Simulation summary

1. cubic ZnMg3O4 (No. 221), uniaxial [111] strain of -1.2%: GGA-PBEsol (remark: without LO-TO splitting) top zone-centre optical mode 522 cm-1
2. rhombohedral Ta2Zr2HfN5 (No. 166): PET-MAD-S 1.6 (machine-learned potential) (remark: without LO-TO splitting) top zone-centre optical mode 543 cm-1
3. tetragonal NbNaO2S (No. 123): PET-OMat-S (machine-learned potential) (remark: without LO-TO splitting) top zone-centre optical mode 420 cm-1
4. orthorhombic SnHfPb2O6 (No. 25): MACE-MPA-0 (machine-learned potential) (remark: without LO-TO splitting) top zone-centre optical mode 678 cm-1
5. Sc4In3AlN8 (Pm): MACE-MPA-0 (machine-learned potential) (remark: without LO-TO splitting) top zone-centre optical mode 591 cm-1
6. rhombohedral Hg2Cd3S3Se2 (No. 160): GGA-PBE (remark: without LO-TO splitting) top zone-centre optical mode 268 cm-1
7. Hf2VNbSi4 (Pmmm): PET-MAD-S 1.6 (machine-learned potential) (remark: without LO-TO splitting) top zone-centre optical mode 377 cm-1
8. hcp metallic silver: GGA-PBE (remark: without LO-TO splitting) top zone-centre optical mode 155 cm-1
9. tetragonal BiScO2Te (No. 107), biaxially strained by -3% in the (110) plane: GGA-PBEsol (remark: without LO-TO splitting) top zone-centre optical mode 523 cm-1
10. cooperite (platinous sulfide), biaxially strained by -0.75% in the (001) plane: PET-MAD-S 1.6 (machine-learned potential) (remark: without LO-TO splitting) top zone-centre optical mode 475 cm-1
11. GST-124, atomically thin sheet: WC (remark: without LO-TO splitting) top zone-centre optical mode 178 cm-1
12. monoclinic Hf4S5Se2Te (No. 8): PET-OMat-S (machine-learned potential) (remark: without LO-TO splitting) top zone-centre optical mode 310 cm-1